Calculated properties

At the r²SCAN0+SOC level, ceria (cerium dioxide) ((110) in-plane biaxial strain of -3%) shows a calculated VBM–CBM gap of 4.56 eV. In experiments on unstrained CeO2 (Fm-3m), the band gap is 3.2 eV (approximate value). According to evGW0@r²SCAN, TiAs2O6H2 in P-3, no. 147 (lattice parameters set to TiAs2O6F2 values) has a calculated VBM–CBM gap of 5.91 eV.